Computed values

orthorhombic Sn7GaV14Nb10H2 [#25] | r²SCAN | magnetic moment per atom 0.0 μB per atom
orthorhombic CdSr2As2 [#36] | r2SCAN+rVV10 | enthalpy of formation -1.2 eV atom⁻¹
Ni3(AsO4)2 [R-3m] | r2SCAN+U | enthalpy of formation -1.4 eV atom⁻¹; vs experiment: Ni3(AsO4)2 (phase not stated): formation enthalpy = -1849.3 kJ/mol (298.15 K)
trigonal PdGeTeO6 [#149] | r²SCAN | modulus of rigidity (G) 73 GPa | modulus of elasticity 190 GPa
monoclinic SnNiLa2S6 [#14] | r2SCAN+rVV10 | calculated density 5.10 g/cm^3 | ΔE vs. competing phases 67 meV atom⁻¹ | E_coh per atom 5.02 eV atom⁻¹
CoAgSnGe2 [P-421m] | r²SCAN | volume per atom 17 A^3/atom
trigonal NiGe6 [#164] | r²SCAN | volume per atom 20 A^3/atom
monoclinic Cr3Cs2Se4 [#8] | r²SCAN (remark: the magnetic order is undecided) | maximum local magnetic moment 3.38 μB | magnetization 0.00 T | lowest energy among non-FM spin configurations, referenced to FM -111 meV per magnetic atom
tetragonal CaBr2F8 [#97] | r2SCAN+rVV10 | magnetic moment per atom 0.0 μB per atom
monoclinic Al2CoMn5Ta4 [#12] | r2SCAN, by a search for non-collinear orders | net magnetic moment (non-collinear calculation) 3.13 μB per formula unit
rhombohedral NiCdO2 [#166] | r2SCAN+U | energy lowering from the most stable collinear to a spiral spin structure 0.8 meV per magnetic atom | twist rate of the spin spiral 240 ° per nm | spin-spiral period 15 Å | angular deviation δθ from collinearity for the nearest twisted spin pair in the magnetic spiral 75 degrees
Li3Mn2(CO3)3F [Cc] | r2SCAN+U | calculated min. direct gap 4.85 eV
rhombohedral Cr2CoCuTe6 [#160] | r2SCAN+rVV10 (remark: the magnetic order is undecided) | magnetic moment per atom 0.6 μB per atom
K3DyF6 [P-62m] | HSE06 (remark: 4f levels left out) | calculated Eg 7.9 eV
trigonal Mn6Nb3ZrSi2 [#156] | r²SCAN | modulus of rigidity (G) 106 GPa | modulus of elasticity 249 GPa
monoclinic InYbBaF7 [#13] | HSE06 | calculated Eg 0.0 eV